First-principles data

Ba<sub>2</sub>CaMnO<sub>6</sub> (barium calcium manganese oxide) (Fm-3m)
functional: DFT-PBEsol
D(E) averaged from about 0.2 eV below to about 0.2 eV above E<sub>F</sub>: 0.619 states/eV per atom
spin polarization near E<sub>F</sub>: 83.22 %
maximum atom-resolved spin moment: 1.128 μ_B